Calculated properties

Within r2SCAN+rVV10 on r2SCAN geometries, cleavage fracture on a (111) plane decorated with Mn_Cu substitutional defects in Cu (copper) (space group Fm-3m) (Mn coverage 4.52 atoms nm⁻² or 1 per 4 primitive 1×1 cells, no net cell charge, cleavage through a 2.06 Å interlayer gap) (remark: the same calculation in r2SCAN missed its lab check) is found to have a relaxed ΔW_sep per Mn atom (bulk-to-surface E_seg, negative if embrittling) of -0.22 eV and a relative change in relaxed work of separation with respect to the pure crystal of -4.3 %.